Computed values

Calculations on a neutral vacancy on the scandium sublattice (V_Sc) (next to 12 Cu, 1 Pd and 3 Sc) in Sc3PdCu8 [P3m1, no. 156] (pure-element reservoirs, 36-atom supercell) with HSE (remark: doubtful: it includes the strain energy of another functional's geometry) yield an E_form of 2.2 eV. With r²SCAN, we obtain for a neutral H vacancy (site 1 of 3) in NpH3 [P-3m1] (48-atom cell, H-rich) (remark: doubtful: it includes the strain energy of another functional's geometry) an E_form of 0.5 eV. With HSE, we obtain for a neutral vacancy on the lanthanum sublattice (V_La) (15-fold site) in La3GaO [C2/m, no. 12] (pure-element reservoirs, 30-atom supercell) (remark: doubtful: it includes the strain energy of another functional's geometry) an E_form of 2.4 eV. Calculations on a neutral vacancy on the niobium sublattice (V_Nb) (site 4 of 7) in ordered Ta0.0625Nb0.9375 [Cmmm, no. 65] (supercell size: 32 atoms, chemical potential limit: Nb-rich) with vdW-DF3-opt2 (remark: doubtful: it includes the strain energy of another functional's geometry) yield an E_form of 3.1 eV.